1. beta-Si3N4 [P63/m], +1.5% biaxial strain in the (0001) plane, other dimensions held: PBE total (electronic + ionic) dielectric constant 8.4 [experiment: unstrained Si3N4 (P63/m): static permittivity 7.9 (ceramic, hot-pressed, at 10 GHz)]